DFT results

formula  space group  functional  result
Y<sub>3</sub>Cu<sub>2</sub>Ag<sub>4</sub>  C2/m  DFT (r2SCAN)  Y 4d partial density of states at the Fermi level per eV per Y atom 1.19; Cu 3d partial density of states at the Fermi level per eV per Cu atom 0.081; Ag 4d partial density of states at the Fermi level per eV per Ag atom 0.046
Co<sub>3</sub>Ir  Pmmn  DFT (r2SCAN)  formation energy 0.02 eV atom⁻¹
Sc<sub>4</sub>Co<sub>2</sub>PtZn  R-3m  DFT (r2SCAN)  total magnetic moment per atom 0.00 μB per atom
BaHoCuTe<sub>3</sub>  Cmcm  r2SCAN+rVV10 shifted to the HSE06 gap  refractive index along the a axis at 589 nm 3.28; refractive index along the b axis at 589 nm 3.19; RI at 589 nm (along c) 3.28
Li2BaSnTe4  I-42m  r2SCAN+rVV10  Ba 5p orbital occupancy per atom 6.0; centre of gravity of the occupied Ba 5p states with respect to the top of the valence band -13.19 eV; Sn 5s orbital occupancy per atom 1.4; centre of gravity of the occupied Sn 5s states with respect to the top of the valence band -7.88 eV; Sn 5p orbital occupancy per atom 2.3; Te 5s orbital occupancy per atom 1.8
MgZr<sub>3</sub>NiIr<sub>2</sub>Al<sub>2</sub>  Amm2  DFT (r2SCAN)  bulk elastic modulus 148 GPa
CmHCl<sub>2</sub>  R3m  r2SCAN+rVV10  V<sub>zz</sub>(H) -0.53 ×10²¹ V/m²; H quadrupolar asymmetry parameter η<sub>Q</sub> 0.01; absolute value of eQV_zz/h at the hydrogen nucleus 0.036 MHz; highest NQR transition frequency for H 0.027 MHz
Ti<sub>2</sub>NiB<sub>2</sub>  P4/mbm  DFT (r2SCAN)  Ti 3d partial density of states at the Fermi level per eV per Ti atom 0.84; Ni 3d partial density of states at the Fermi level per eV per Ni atom 0.61; B 2p partial density of states at the Fermi level per eV per B atom 0.13